First-principles data

HSE06 gives Al1 B1 P2 (Pmn2₁) (uniaxial [001] strain of +1.6%) a calculated minimum direct band gap of 1.441 eV.

r2SCAN predicts that Cd4 Se1 Te3 (Pm) (under biaxial strain of -0.5% in the (001) plane) (remark: without LO-TO splitting) has a highest phonon wavenumber at q = 0 (without LO–TO splitting) of 173 1/cm.

HSE06 gives Ga1 N4 Sc3 (I4/mmm) (under an applied pressure of 10 GPa) a calculated band-gap energy of 1.56 eV.

HSE06 predicts that Ca1 S1 Se1 Sr1 (R3m) has a volume of 26.9 Å3/atom.

vdW-DF3-opt2 gives Hf4Ga3Si5 (Cm) a calculated band-gap energy of 0.00 eV.

BEEF-vdW gives AgBeAs (P63/mmc) a ΔHf of 0.10 eV per atom.

HSE03 gives Ta4 W1 (R3̄m) a volume of 17.6 Å3/atom.

r2SCAN predicts that PdIn (P6/mmm) (remark: without LO-TO splitting) has a highest phonon wavenumber at q = 0 (without LO–TO splitting) of 226 1/cm.

r2SCAN predicts that K2AgF3 (Immm) has a me* of 0.59 mₑ.

PBEsol gives Hg1 Mg2 Se5 Zn2 (I4̄m2) (under an applied pressure of 2 GPa) a calculated band-gap energy of 0.98 eV.

TASK predicts that Mg5 O7 Zn2 (I4/mmm) (under an applied pressure of 2.5 GPa) has a calculated band-gap energy of 4.40 eV.

r2SCAN gives Mg1 Se4 Si1 Tl2 (I4̄2m) (under biaxial strain of +2% in the (001) plane) a volume of 27.9 Å3/atom.

PBEsol predicts that thortveitite-type scandium pyrogermanate (under biaxial strain of +3% in the (100) plane) has a volume of 12.7 Å3/atom.

HSE06 gives Nb2RuCu (Fm-3m) a DOS within ~0.2 eV of EF of 0.963 states/eV per atom and a mean Fermi speed of 3.312 10⁵ m/s.

rVV10 predicts that Pt1 S3 Se3 Ti2 (P3m1) (remark: without LO-TO splitting) has a highest phonon wavenumber at q = 0 (without LO–TO splitting) of 326 1/cm.

PBEsol predicts that C4 Mo3 Ti4 W1 (R3m) has a lowest zone-center optical phonon frequency (negative if imaginary) of 136.2 1/cm.

TM gives chalcopyrite copper aluminum ditelluride a volume of 26.7 Å3/atom.

PBEsol predicts that C1 Sc1 Te1 Y1 (P6₃mc) has a lowest zone-center optical phonon frequency (negative if imaginary) of 75.98 1/cm, a ρab (phonon-limited, 300 K) of 43.91 μΩ·cm, a ρph(300 K) along c of 199.8 μΩ·cm, a λep of 0.346 and a 300 K electron mean free path of 5.305 nm.

vdW-DF2 gives Au1 Cl1 O2 Sr2 (R3̄m) a me* of 0.64 mₑ.

MACE-MPA-0+D3(BJ) (machine-learned potential) gives aluminum monoxide (I4/mmm) a volume of 12.3 Å3/atom.

PBEsol gives Mg1 S1 Se1 Te1 Zn2 (P1) a transverse acoustic velocity vT in polycrystalline form of 2.219 km s⁻¹ and an elastic Debye temperature θD of 255.8 K.

r2SCAN gives Ge2 Mg1 Pt1 Sr1 (I4̄m2) (under biaxial strain of +2.25% in the (001) plane) a DOS within ~0.2 eV of EF of 0.342 states/eV per atom, a strain energy of 7.960 meV atom⁻¹ and an avg. in-plane stress (+ = tension) of 2.616 GPa.

PBEsol predicts that Cu6 Ta1 V1 Zn4 (I4/mmm) (under an applied pressure of 15 GPa) (remark: without LO-TO splitting) has a highest phonon wavenumber at q = 0 (without LO–TO splitting) of 318 1/cm.

PBEsol gives Mg2 Nb1 O6 Y1 (R3) (at the lattice parameters of Mg₂ScNbO₆) a calculated band-gap energy of 3.82 eV.

r2SCAN+SOC predicts that LuSc3B8 (P6/mmm) has a DOS within ~0.4 eV of EF of 0.270 states/eV per atom and an energy of mixing ΔE_mix (reference states: ScB₂ and LuB₂, both in space group P6/mmm) of 5.912 meV atom⁻¹.

PET-OMat-S (machine-learned potential) predicts that Ga3 Pd2 (P3̄m1) has a polycrystalline shear modulus in the Voigt-Reuss-Hill approximation of 29.34 GPa, a Young's modulus (Voigt–Reuss–Hill average) of 80.04 GPa, an elastic stiffness constant C11 of 129.6 GPa, an elastic stiffness constant C12 of 72.53 GPa, an elastic stiffness constant C13 of 75.97 GPa and an elastic stiffness constant C33 of 188.7 GPa.

PBEsol predicts that half-Heusler YNiBi has a compression modulus of 90 GPa.

r2SCAN predicts that Ag1 Na1 S2 Se2 Tl2 (C2) has a ρ of 5.543 g/cm³, an avg. NN distance rNN of 2.598 Å, a lattice parameter a of 8.689 Å, a b-axis length of 11.77 Å, a length of lattice vector c of 6.087 Å and a β (conventional cell) of 132.8 degrees.

r2SCAN+rVV10 predicts that Ca1 Mn1 O6 Si2 (R3̄) (-3% uniaxial deformation along [112̄0], cell otherwise fixed) has a largest local spin magnetic moment μ_spin of 4.387 Bohr magnetons, a strain energy of 7.309 meV atom⁻¹ and an axial stress under uniaxial loading (tensile positive) of -6.389 GPa.

N12 gives Ba1 Ca2 Nb1 O9 Sr1 Ta1 (P3m1) (remark: doubtful: it includes the strain energy of another functional's geometry) an energy of mixing ΔE_mix (reference states: Ba₃SrTaNbO₉ and Ca₃SrTaNbO₉, both in space group P3m1) of 0.717 meV atom⁻¹.

r2SCAN gives Br1 Cl3 F4 Rb2 Sc2 (I4mm) a highest zone-center phonon frequency of the computed cell of 572.9 1/cm and an energy of mixing ΔE_mix (reference states: RbScF₂Cl₂ and RbScF₂Br₂, both in space group P4/mmm) of 2.032 meV atom⁻¹.

PBEsol gives Al1 Au3 Rh2 S6 (C2/m) a ΔHf of -0.57 eV per atom.